Calculated properties

When a germanium-on-hafnium antisite in HfGe₂O₆ (C2/c) is calculated with DD-RSH-CAM (remark: further charges may be stable), the (2+/+) charge transition level above the VBM is 1.36 eV, the (2+/+) charge transition level below the CBM is 6.78 eV, the (+/0) charge transition level above the VBM is 2.27 eV, the (+/0) charge transition level below the CBM is 5.87 eV, the (0/2−) charge transition level above the VBM is 6.53 eV and the (0/2−) charge transition level below the CBM is 1.61 eV.